Computed values

[HSE06 hybrid DFT] calcium tantalum oxide (Ca2Ta2O7) in Fd-3m, No. 227: theoretical band gap = 3.79 eV